DFT results

[r²SCAN+rVV10] perovskite-type YRh3B [Pm-3m]: density = 9.40 g/cm³, energy above competing phases = -49 meV/atom, cohesive energy = 6.44 eV/atom, states at Fermi level = 0.61 per eV per atom
[DFT (r2SCAN)] BiGaIn2O5 [P-6m2]: density = 7.85 g/cm³, energy above competing phases = 36 meV/atom, cohesive energy = 4.38 eV/atom, states at Fermi level = 0.06 per eV per atom